Calculated properties

crystal, system, method, remark, result
non-crystalline TiSi2O6, "one H2O molecule, at one cell's bottleneck, in a ring of 5 Ti, 7 Si and 12 O atoms, centred 1.82 Å from the nearest atom of the undisturbed glass, closest contact H to O 2.02 Å", transition-state theory on r²SCAN+rVV10, "not checked against measurements; a learned potential made the glass; one of the path's saddles is unconfirmed, so the barrier may be too low; a lower path may be missing; uncertain by an order of magnitude or more; a real film may be far more permeable", base-10 logarithm of the gas permeability of that cell in mol/(m·s·Pa) at 200 °C in the dilute limit -14.5; base-10 logarithm of the gas permeability of that cell in mol/(m·s·Pa) at 400 °C in the dilute limit -14.7; base-10 logarithm of the gas permeability of that cell in mol/(m·s·Pa) at 900 °C in the dilute limit -14.8
amorphous Ta2O5, one Ne atom, transition-state theory on r²SCAN+rVV10, "not checked against measurements; a learned potential made the glass; uncertain by an order of magnitude or more; a real film may be far more permeable; in some cells the top is approximate, as no saddle converged, or the barrier is only a lower bound for its path", "5-cell median of log₁₀ permeability at 25 °C in the dilute limit, with permeability in mol·m/(m²·s·Pa) -37.0; 5-cell median of log₁₀ permeability at 200 °C in the dilute limit, with permeability in mol·m/(m²·s·Pa) -28.5; 5-cell median of log₁₀ permeability at 400 °C in the dilute limit, with permeability in mol·m/(m²·s·Pa) -24.2"
non-crystalline Y2Si2O7, "one H2O molecule, at one cell's bottleneck, in a ring of 3 Y, 3 Si and 6 O atoms, centred 1.67 Å from the nearest atom of the undisturbed glass, closest contact H to O 1.72 Å", transition-state theory on r²SCAN+rVV10, "not checked against measurements; a learned potential made the glass; may hold only below about 10^-6 Pa; for the intact gas, which may also react with the glass; a lower path may be missing; uncertain by an order of magnitude or more; a real film may be far more permeable", base-10 logarithm of the gas permeability of that cell in mol/(m·s·Pa) at 25 °C in the dilute limit -38.4
non-crystalline GeO2, one N2 molecule, transition-state theory on PBE0-D3(BJ) on r²SCAN+rVV10 geometries, "not checked against measurements; a learned potential made the glass; uncertain by an order of magnitude or more; a real film may be far more permeable; in some cells the top is approximate, as no saddle converged", "5-cell median of log₁₀ permeability at 25 °C in the dilute limit, with permeability in mol·m/(m²·s·Pa) -29.0; 5-cell median of log₁₀ permeability at 200 °C in the dilute limit, with permeability in mol·m/(m²·s·Pa) -23.9; 5-cell median of log₁₀ permeability at 400 °C in the dilute limit, with permeability in mol·m/(m²·s·Pa) -21.2"
non-crystalline SnO2, "one N2 molecule, at one cell's bottleneck, in a ring of 5 Sn and 5 O atoms, centred 1.64 Å from the nearest atom of the undisturbed glass, closest contact N to O 2.26 Å", transition-state theory on r²SCAN+rVV10, "not checked against measurements; a learned potential made the glass; bonds of the glass change; for the intact gas, which may also react with the glass; uncertain by an order of magnitude or more; a real film may be far more permeable", base-10 logarithm of the gas permeability of that cell in mol/(m·s·Pa) at 25 °C in the dilute limit -84.1; base-10 logarithm of the gas permeability of that cell in mol/(m·s·Pa) at 200 °C in the dilute limit -58.8; base-10 logarithm of the gas permeability of that cell in mol/(m·s·Pa) at 400 °C in the dilute limit -45.9
non-crystalline ZrSiO4, one Ne atom, transition-state theory on r²SCAN on r²SCAN+rVV10 geometries, not checked against measurements; a learned potential made the glass; uncertain by an order of magnitude or more; a real film may be far more permeable, "5-cell median of log₁₀ permeability at 25 °C in the dilute limit, with permeability in mol·m/(m²·s·Pa) -36.3; 5-cell median of log₁₀ permeability at 200 °C in the dilute limit, with permeability in mol·m/(m²·s·Pa) -28.0; 5-cell median of log₁₀ permeability at 400 °C in the dilute limit, with permeability in mol·m/(m²·s·Pa) -23.7; 5-cell median of log₁₀ permeability at 900 °C in the dilute limit, with permeability in mol·m/(m²·s·Pa) -19.4"
Si-rich a-SiN:H with 13 at.% H (Si52N56H16 model), "one H2 molecule, at one cell's bottleneck, in a ring of 7 Si and 6 N atoms, centred 1.87 Å from the nearest atom of the undisturbed glass, closest contact H to Si 1.97 Å", transition-state theory on r²SCAN+rVV10, not checked against measurements; the glass is a bond-switching model; uncertain by an order of magnitude or more; a real film may be far more permeable, base-10 logarithm of the gas permeability of that cell in mol/(m·s·Pa) at 25 °C in the dilute limit -42.2; base-10 logarithm of the gas permeability of that cell in mol/(m·s·Pa) at 200 °C in the dilute limit -31.5; base-10 logarithm of the gas permeability of that cell in mol/(m·s·Pa) at 400 °C in the dilute limit -26.1
non-crystalline Ga2O3, "one Ne atom, at one cell's bottleneck, in a ring of 5 Ga and 5 O atoms, centred 1.52 Å from the nearest atom of the undisturbed glass, closest contact Ne to O 2.22 Å", transition-state theory on r²SCAN+rVV10, not checked against measurements; a learned potential made the glass; bonds of the glass change; uncertain by an order of magnitude or more; a real film may be far more permeable, base-10 logarithm of the gas permeability of that cell in mol/(m·s·Pa) at 25 °C in the dilute limit -53.5; base-10 logarithm of the gas permeability of that cell in mol/(m·s·Pa) at 200 °C in the dilute limit -39.0; base-10 logarithm of the gas permeability of that cell in mol/(m·s·Pa) at 400 °C in the dilute limit -31.6
non-crystalline Nb2O5, "one H2O molecule, at the migration bottleneck of one glass model, centred 2.38 Å from the nearest atom before gas insertion, tightest contact 1.65 Å from guest H to host O", transition-state theory on r²SCAN+rVV10, "not checked against measurements; a learned potential made the glass; bonds of the glass change; for the intact gas, which may also react with the glass; a lower path may be missing; uncertain by an order of magnitude or more; a real film may be far more permeable", base-10 logarithm of the gas permeability of that cell in mol/(m·s·Pa) at 200 °C in the dilute limit -12.2; base-10 logarithm of the gas permeability of that cell in mol/(m·s·Pa) at 400 °C in the dilute limit -13.2
"amorphous SiO2 of ordinary density, built by bond switching", "one HCl molecule, at one cell's bottleneck, in a ring of 7 Si and 7 O atoms, centred 2.13 Å from the nearest atom of the undisturbed glass, closest contact H to O 1.65 Å", transition-state theory on r²SCAN+rVV10, not checked against measurements; the glass is a bond-switching model; may hold only below about 10^5 Pa; uncertain by an order of magnitude or more; a real film may be far more permeable, base-10 logarithm of the gas permeability of that cell in mol/(m·s·Pa) at 25 °C in the dilute limit -40.2
non-crystalline Zr2Al2O7, "one H2 molecule, at one cell's bottleneck, in a ring of 3 Al, 1 Zr and 4 O atoms, centred 1.64 Å from the nearest atom of the undisturbed glass, closest contact H to O 1.76 Å", transition-state theory on r²SCAN+rVV10, "not checked against measurements; a learned potential made the glass; for the intact gas, which may also react with the glass; a lower path may be missing; uncertain by an order of magnitude or more; a real film may be far more permeable", base-10 logarithm of the gas permeability of that cell in mol/(m·s·Pa) at 25 °C in the dilute limit -54.4; base-10 logarithm of the gas permeability of that cell in mol/(m·s·Pa) at 200 °C in the dilute limit -39.4; base-10 logarithm of the gas permeability of that cell in mol/(m·s·Pa) at 400 °C in the dilute limit -31.8
non-crystalline As2Se3, one H2O molecule, transition-state theory on r²SCAN on r²SCAN+rVV10 geometries, "not checked against measurements; a learned potential made the glass; may hold only below about 10^3 Pa; uncertain by an order of magnitude or more; a real film may be far more permeable; in some cells one of the path's saddles is unconfirmed, so the barrier may be too low, or a lower path may be missing", "5-cell median of log₁₀ permeability at 25 °C in the dilute limit, with permeability in mol·m/(m²·s·Pa) -24.0"
amorphous SiO2 with one OH group per six Si atoms (Si36O75H6 model), "one Cl2 molecule, at one cell's bottleneck, in a ring of 8 Si and 8 O atoms, centred 0.69 Å from the nearest atom of the undisturbed glass, closest contact Cl to H 2.17 Å", transition-state theory on r²SCAN+rVV10, not checked against measurements; the glass is a bond-switching model; a lower path may be missing; uncertain by an order of magnitude or more; a real film may be far more permeable, base-10 logarithm of the gas permeability of that cell in mol/(m·s·Pa) at 200 °C in the dilute limit -40.3; base-10 logarithm of the gas permeability of that cell in mol/(m·s·Pa) at 400 °C in the dilute limit -33.2
non-crystalline MgSiO3, one N2 molecule, transition-state theory on rev-vdW-DF2 on r²SCAN+rVV10 geometries, "not checked against measurements; a learned potential made the glass; uncertain by an order of magnitude or more; a real film may be far more permeable; in some cells a lower path may be missing, or the top is approximate, as no saddle converged, or counted from a lower form of the glass, or one of the path's saddles is unconfirmed, so the barrier may be too low", "5-cell median of log₁₀ permeability at 25 °C in the dilute limit, with permeability in mol·m/(m²·s·Pa) -69.7; 5-cell median of log₁₀ permeability at 200 °C in the dilute limit, with permeability in mol·m/(m²·s·Pa) -49.8; 5-cell median of log₁₀ permeability at 400 °C in the dilute limit, with permeability in mol·m/(m²·s·Pa) -39.6; 5-cell median of log₁₀ permeability at 900 °C in the dilute limit, with permeability in mol·m/(m²·s·Pa) -29.3"
non-crystalline Hf2Si2O5N2, one triplet O2 molecule, transition-state theory on r²SCAN+rVV10, "not checked against measurements; a learned potential made the glass; the search can miss sites where the gas takes an electron or reacts; for the intact gas, which may also react with the glass; may be too low, as a cell with no path isn't counted; uncertain by an order of magnitude or more; a real film may be far more permeable; in some cells what the saddle joins is unconfirmed, or the gas is partly an ion, which semilocal DFT favours, or some of the gas's spin passes to the glass, or the top is approximate, as no saddle converged", "4-cell median of log₁₀ permeability at 25 °C in the dilute limit, with permeability in mol·m/(m²·s·Pa) -56.0; 4-cell median of log₁₀ permeability at 200 °C in the dilute limit, with permeability in mol·m/(m²·s·Pa) -41.2; 4-cell median of log₁₀ permeability at 400 °C in the dilute limit, with permeability in mol·m/(m²·s·Pa) -33.6; 4-cell median of log₁₀ permeability at 900 °C in the dilute limit, with permeability in mol·m/(m²·s·Pa) -25.9"
amorphous LaAlO3, one N2 molecule, transition-state theory on r²SCAN on r²SCAN+rVV10 geometries, "not checked against measurements; a learned potential made the glass; uncertain by an order of magnitude or more; a real film may be far more permeable; in some cells a lower path may be missing, or the gas only turns or shifts at the saddle, or one of the path's saddles is unconfirmed, so the barrier may be too low, or what the saddle joins is unconfirmed, or the barrier is only a lower bound for its path, or the top is approximate, as no saddle converged", "5-cell median of log₁₀ permeability at 25 °C in the dilute limit, with permeability in mol·m/(m²·s·Pa) -70.6; 5-cell median of log₁₀ permeability at 200 °C in the dilute limit, with permeability in mol·m/(m²·s·Pa) -50.1; 5-cell median of log₁₀ permeability at 400 °C in the dilute limit, with permeability in mol·m/(m²·s·Pa) -39.6"